{"compound": "gas-phase silylation reaction Al(CH3)3 + SiH2Cl2 → Al(SiHCl2)(CH3)2 + CH4", "method": "ωB97X-D3(BJ)", "new Al–Si bond length in the first product [Å]": 2.44, "Mayer bond index for the Al-Si bond formed in the first product": 0.80, "first product's Hirshfeld charge on aluminum [e]": 0.51, "newly formed H–C bond distance in product 2 [Å]": 1.10, "Mayer bond order of the new H-C bond in the second product": 1.00}
{"compound": "gas-phase silylation Al(CH3CH(CH3)O)(CH3)2 + Si2H6 → Al(SiH3)(CH3)2 + SiH3OCH(CH3)2", "method": "ωB97X-D3(BJ)", "new Al–Si bond length in the first product [Å]": 2.45, "Mayer bond index for the Al-Si bond formed in the first product": 0.90, "first product's Hirshfeld charge on aluminum [e]": 0.51, "newly formed Si–O bond distance in product 2 [Å]": 1.64, "Mayer bond order of the new Si-O bond in the second product": 1.13, "charge on the silicon centre in the second product by Hirshfeld partitioning [e]": 0.37}
{"compound": "gaseous Al(SiCl3)Cl2", "method": "PBE0-D3(BJ)", "distance from the central Al to the ligand Si atom [Å]": 2.432, "distance from the central Al to the ligand Cl atom [Å]": 2.077, "IAO atomic charge at the Al centre [e]": 0.79, "atoms-in-molecules (AIM) charge of the central Al atom [e]": 2.24}
{"compound": "the gas-phase silylation AlH(CH3)2 + Si2Cl6 → AlH(SiCl3)(CH3) + SiCl3CH3", "method": "ωB97X-D3(BJ)", "new Al–Si bond length in the first product [Å]": 2.44, "Mayer bond index for the Al-Si bond formed in the first product": 0.82, "first product's Hirshfeld charge on aluminum [e]": 0.49, "newly formed Si–C bond distance in product 2 [Å]": 1.84, "Mayer bond order of the new Si-C bond in the second product": 1.18, "charge on the silicon centre in the second product by Hirshfeld partitioning [e]": 0.36}
{"compound": "the gas-phase silylation AlH(CH3)2 + SiH2Cl2 → Al(SiHCl2)(CH3)2 + H2", "method": "ωB97X-D3(BJ)", "new Al–Si bond length in the first product [Å]": 2.44, "Mayer bond index for the Al-Si bond formed in the first product": 0.80, "first product's Hirshfeld charge on aluminum [e]": 0.51, "H–H bond distance (new bond, second product) [Å]": 0.76, "H–H Mayer bond order (newly formed bond, second product)": 1.00}
{"compound": "gas-phase silylation reaction Al(CH3)2Cl + SiHCl3 → Al(SiCl3)(CH3)2 + HCl", "method": "ωB97X-D3(BJ)", "new Al–Si bond length in the first product [Å]": 2.44, "Mayer bond index for the Al-Si bond formed in the first product": 0.79, "first product's Hirshfeld charge on aluminum [e]": 0.52, "newly formed H–Cl bond distance in product 2 [Å]": 1.28, "Mayer bond order of the new H-Cl bond in the second product": 0.99}